Computed values

Task: estimate the HSE06 result for Ni on Ti's site in anatase TiO2 in I41/amd (charge -1, spin 1/2, about D2d symmetry, nucleus: Ti with 6 O at 1.93 to 2.03 Å, 2.99 Å from the atom with the most spin, mean of 4 alike) (remark: not checked against measurements).
Answer: CQ(⁴⁷Ti) -4.59 MHz and EFG asymmetry parameter η 0.46

Task: estimate the r²SCAN on HSE06 geometries result for a nearest-neighbor Ti_Al–Zr_Al pair in AlN (charge +1, spin 1/2, about Cs symmetry, nucleus: Ti with 4 N at 1.94 to 2.07 Å, part of the defect and with the most spin) (remark: not checked against measurements).
Answer: CQ(⁴⁷Ti) -25.7 MHz

Task: estimate the HSE06 result for a nearest-neighbor Ti_Hf–H_i pair in o-HfO2 in Pca21, #29 (charge -2, spin 1/2, about C1 symmetry, nucleus: Ti with 7 O at 2.08 to 2.47 Å, part of the defect and with the most spin) (remark: not checked against measurements; the electron may be partly the host's own).
Answer: CQ(⁴⁷Ti) 49.3 MHz and EFG asymmetry parameter η 0.77

Task: estimate the DD-PBE0 on HSE06 geometries result for the point defect Cr_Ti in antiferrodistortive SrTiO3 (charge +1, spin 1/2, about C1 symmetry, nucleus: Ti with 6 O at 1.83 to 2.09 Å, 3.94 Å from the atom with the most spin) (remark: not checked against measurements; some of the distortion may be the host's own; the sign means little, as η is near 1).
Answer: CQ(⁴⁷Ti) -3.28 MHz